First-principles data

When tetragonal LuCoIn5 in No. 123 is calculated with r²SCAN, the density is 8.917 g/cm³, the mean distance to the nearest neighbour is 2.823 Å, the lattice constant a is 4.518 Å, the lattice constant c is 7.373 Å and the mean distance from the Lu site to its 12 nearest neighbours is 3.190 Å.
When Ba2Li3Al in Cm is calculated with GGA-PBEsol, the density is 2.891 g/cm³, the mean distance to the nearest neighbour is 3.044 Å, the lattice constant a is 11.52 Å, the lattice constant b is 5.304 Å, the lattice constant c is 8.350 Å and the β of the conventional cell is 133.5 °.